{"compound": "antiperovskite Sr3SnO", "method": "HSE06+SOC", "intrinsic Seebeck coefficient at room temperature with DOS scattering [μV K⁻¹]": 39, "intrinsic Seebeck coefficient at 600 K with DOS scattering [μV K⁻¹]": 28, "intrinsic Seebeck coefficient at 900 K with DOS scattering [μV K⁻¹]": 24}